First-principles data

optB88-vdW gives Pt$_3$Pd$_9$Nb$_4$ (space group Cm, monoclinic) (remark: doubtful: it includes the strain energy of another functional's geometry) an energy of mixing from NbPt3 and NbPd3 in the Pmmn structure of -27.38 meV/atom.